Task: estimate the MEAM (force field) result for the (001) surface of MnFe2Co2 (C2/m) (8.9 Å film).
Answer: surface energy 2.18 J/m²

Q: What does r2SCAN+rVV10 give for an ordered Ta0.5Nb0.5As2(010) slab (Cm) (t_film = 10.1 Å) (remark: doubtful: it includes the strain energy of another functional's geometry)?
A: The surface energy is 1.92 J/m².

Task: estimate the PET-OMat-S (machine-learned potential) result for an InGaS3(11-20) slab (R3c) (t_film = 9.5 Å).
Answer: surface energy 0.23 J/m²

Task: estimate the PBE result for an Au2Ge2Te5(11-20) slab (P-3m1) (t_film = 6.3 Å).
Answer: surface energy 0.28 J/m²

Task: estimate the PBE result for a NiCoO2(11-20) slab (R-3m) (t_film = 8.3 Å) (remark: doubtful: it includes the strain energy of another functional's geometry).
Answer: surface energy 1.33 J/m²

Task: estimate the PBE result for a CsRbFCl(110) slab (P4mm) (t_film = 9.5 Å).
Answer: surface energy 0.08 J/m²

Q: What does PET-OMat-S (machine-learned potential) give for an alpha-MoB2(10-11) slab (P6/mmm) (t_film = 10.2 Å)?
A: The surface energy is 0.95 J/m².

Task: estimate the PBE result for an ordered CoGe0.5Si0.5(001) slab (P21) (t_film = 13.7 Å).
Answer: surface energy 1.82 J/m²

Q: What does MACE-MPA-0+D3(BJ) (machine-learned potential) give for the (110) surface of ScAlN2 (P4/mmm) (4.3 Å film)?
A: The surface energy is 1.43 J/m².

Q: What does EAM (force field) give for a Mg3Au(0001) slab (P63/mmc) (t_film = 4.3 Å)?
A: The surface energy is 0.44 J/m².

Q: What does LDA give for a TaW2Mo(010) slab (Cmm2) (t_film = 6.8 Å) (remark: doubtful: it includes the strain energy of another functional's geometry)?
A: The surface energy is 3.47 J/m².

Experimentally, HfC (phase not stated) has a mean surface energy of 2.13 J/m² (1723 K, multiphase equilibrium).
Q: What does LDA give for a B1 HfC(001) slab (t_film = 6.9 Å) (remark: doubtful: it includes the strain energy of another functional's geometry)?
A: The surface energy is 2.16 J/m².

Task: estimate the PBEsol result for an InSn(010) slab (C2/m) (t_film = 6.6 Å).
Answer: surface energy 0.42 J/m²

Q: What does MACE-MPA-0 (machine-learned potential) give for an ordered Hf0.5Zr0.5O2(010) slab (Cmmm) (t_film = 6.9 Å)?
A: The surface energy is 0.64 J/m².

Q: What does RPBE give for an ordered In0.5Ga0.5N(110) slab (I-42d) (t_film = 6.8 Å) (remark: doubtful: it includes the strain energy of another functional's geometry)?
A: The surface energy is 1.33 J/m².

Task: estimate the RPBE result for an ordered LiCl0.5I0.5(11-20) slab (R-3m) (t_film = 4.0 Å).
Answer: surface energy 0.08 J/m²

Task: estimate the LDA result for a PdSeS(010) slab (Pca21) (t_film = 17.1 Å) (remark: doubtful: it includes the strain energy of another functional's geometry).
Answer: surface energy 0.97 J/m²

Task: estimate the PET-OMAD-S (machine-learned potential) result for the (110) surface of LiCd (Fd-3m) (9.2 Å film).
Answer: surface energy 0.73 J/m²

Q: What does EAM (force field) give for a Fe5Ni(010) slab (Cmmm) (t_film = 5.9 Å)?
A: The surface energy is 1.61 J/m².

Q: What does SevenNet-0 (machine-learned potential) give for a ferroelectric LiNbO3(11-20) slab (R3c) (t_film = 10.4 Å)?
A: The surface energy is 0.90 J/m².

Q: What does PBEsol give for a FeB-type TiSi(001) slab (Pnma) (t_film = 19.9 Å)?
A: The surface energy is 2.71 J/m².

Task: estimate the LDA result for an In2Al2N3As(010) slab (Cm) (t_film = 8.8 Å) (remark: doubtful: it includes the strain energy of another functional's geometry).
Answer: surface energy 0.98 J/m²

Q: What does PBE give for an ordered AlP0.2As0.8(11-20) slab (R3m) (t_film = 6.0 Å)?
A: The surface energy is 0.78 J/m².

Q: What does PW91 give for an In2Ga(010) slab (Fmmm) (t_film = 9.5 Å) (remark: doubtful: it includes the strain energy of another functional's geometry)?
A: The surface energy is 0.31 J/m².

Task: estimate the PBEsol result for an orthorhombic MoB(001) slab (t_film = 10.7 Å).
Answer: surface energy 3.81 J/m²

Q: What does PBEsol give for a Pt2InAs(100) slab (Pmn21) (t_film = 5.6 Å)?
A: The surface energy is 1.26 J/m².

Q: What does PBE give for a NaInF4(11-20) slab (R-3m) (t_film = 7.8 Å)?
A: The surface energy is 0.30 J/m².

Task: estimate the PBEsol result for a Ta2V3Si(10-10) slab (P63/mmc) (t_film = 8.4 Å).
Answer: surface energy 3.04 J/m²

Task: estimate the MEAM (force field) result for the (001) surface of Mn2Fe3 (Immm) (18.8 Å film).
Answer: surface energy 2.11 J/m²

Q: What does PBE give for a rutile GeO2(001) slab (P42/mnm) (t_film = 8.7 Å)?
A: The surface energy is 1.85 J/m².

Q: What does r2SCAN+D4 give for an AuAlAsBr(010) slab (Cc) (t_film = 13.7 Å) (remark: doubtful: it includes the strain energy of another functional's geometry)?
A: The surface energy is 0.42 J/m².

Q: What does PBE give for a C54 TiSi2(001) slab (t_film = 10.7 Å)?
A: The surface energy is 1.90 J/m².